At the HSE06 level, Mo₄Se₃ [#166] (with the lattice vectors of Bi₄Se₃) shows a calculated band gap of 0.0 eV.

According to PET-OMat-S (machine-learned potential), LuZr₂N₃ [#164] has a shear modulus (Hill average) of 144.6 GPa, a Young's modulus (Hill average) of 354.3 GPa, an elastic constant C11 of 394.9 GPa, an elastic constant C12 of 116.4 GPa, an elastic constant C13 of 129.2 GPa and an elastic constant C33 of 393.9 GPa.

According to vdW-DF3-opt2, wurtzite BeS has a volume of 14 Å³/atom.

According to r2SCAN, Ca₂TeCl₂ [#164] has an energy of formation of -2.4 eV/atom.

According to r2SCAN, VTa₄NbC₆ [#156] has an energy of formation of -0.7 eV/atom.

At the PBEsol level, CaMg₂P₂ [#164] (ε_[0001] = -2.4%, uniaxial) shows a lowest optical phonon at the zone centre (negative if imaginary) of 167.9 cm⁻¹, a mean lattice thermal conductivity at 300 K of 8.582 W/(m K), a lattice thermal conductivity across the c axis at 300 K of 8.549 W/(m K), a lattice thermal conductivity along the c axis at 300 K of 8.647 W/(m K) and a mean lattice thermal conductivity at 300 K with a single isotope of each element of 8.800 W/(m K).

At the r²SCAN+SOC level, ScRu₂Ga [#225] (with the lattice vectors of ScCu₂Ga) shows a density of states within about 0.2 eV of the Fermi level of 1.066 states/eV per atom and a mean Fermi velocity of 3.559 10⁵ m/s.

At the WC level, Y₃SiC [#221] shows a density of states within about 0.2 eV of the Fermi level of 0.410 states/eV per atom.

At the r2SCAN level, PdNiGe [#129] shows a volume of 13 Å³/atom.

According to TM, Ca₃SeO₆ [#148] has an energy of formation of -2.3 eV/atom.

At the r2SCAN level, BeZn3Te4 [P-43m] (+1.5% biaxial strain in the (111) plane) shows a lowest optical phonon at the zone centre (negative if imaginary) of 60.57 cm⁻¹, a mean electronic relative permittivity of 7.604, a long-wavelength refractive index (mean over directions) of 2.757 and a birefringence (extraordinary less ordinary index) of -0.029.

At the DD-RSH-CAM level, MgHgSn₂P₄ [#82] shows a calculated band gap of 1.3 eV.

At the TASK level, Rh₂IrSb [#139] shows a density of states within about 0.2 eV of the Fermi level of 1.293 states/eV per atom and a mean Fermi velocity of 2.588 10⁵ m/s.

At the HISS level, Pb₃S₂I₂ [#12] shows a calculated band gap of 2.3 eV.

At the BEEF-vdW level, CuPd2Sn [Fm-3m] shows a lowest optical phonon at the zone centre (negative if imaginary) of 116.2 cm⁻¹.

At the SevenNet-l3i5 (machine-learned potential) level, Sr₂LaNbO₆ [#87] shows an energy of formation of -3.0 eV/atom.

At the r2SCAN level, Y₃InCu₄O₈ [#166] shows a density of 5.289 g/cm³, a mean distance to the nearest neighbour of 1.927 Å, a lattice constant a of 6.965 Å, a lattice constant c of 17.12 Å, a mean distance from Y to its 6 nearest neighbours of 2.278 Å and a mean distance from In to its 6 nearest neighbours of 2.214 Å.

According to MACE-MPA-0 (machine-learned potential), PbRuTeO₆ [#149] (remark: without LO-TO splitting) has a top optical phonon of 569 cm-1.

At the TASK level, NaLiAu₂F₈ [#12] (under biaxial strain of +2.4% in the (001) plane) shows a calculated band gap of 3.1 eV.

At the HSE06 level, CaMnS₂O₈ [#12] (with the lattice vectors of CaCoS₂O₈) shows a largest spin moment on one atom of 4.420 μB.

According to PBEsol+DMFT, MgZrIrCo [#216] has a largest lasting moment of a d shell in the paramagnet of 0.233 μB, a largest instantaneous moment of a d shell of 1.430 μB and a mass enhancement of the quasiparticles of 1.448.

At the PBEsol level, In₂GaBAs₄ [#25] shows a lowest optical phonon at the zone centre (negative if imaginary) of 52.48 cm⁻¹.

At the HSE06 level, Mg₃BN₃ [#194] shows a calculated smallest direct gap of 2.595 eV.

According to HSE06, Y₂TaNbO₈ [#3] has a highest zone-centre vibration of the computed cell of 826.5 cm⁻¹ and an energy of mixing from YTaO4 and YNbO4 in the P2/c structure of 0.325 meV/atom.